First-principles data

rhombohedral CoAlF₆ [R3̄, #148] (no spin) was studied in r2SCAN, where its calculated least direct gap equals 2.32 eV.

Within r2SCAN, MgMoN2 [P63/mmc] is found to have a calculated least direct gap of 1.78 eV.